Q: What does RPBE on r2SCAN geometries give for dissolved Si in hexagonal tungsten carbide [#187] (Δμ<sub>i</sub> ≤ 0 and vacancy E<sub>f</sub> ≥ 0 as the only bounds on the rich limits, no limits from other compounds) (remark: the same calculation in r2SCAN missed its lab check)?
A: The equilibrium activation energy of diffusion by W vacancies, from its most stable site (W-rich) is 9.77 eV, the equilibrium activation energy of diffusion by C vacancies, from its most stable site (W-rich) is 5.09 eV, the equilibrium activation energy of diffusion by W vacancies, from its most stable site (C-rich) is 8.56 eV and the equilibrium activation energy of diffusion by C vacancies, from its most stable site (C-rich) is 5.50 eV.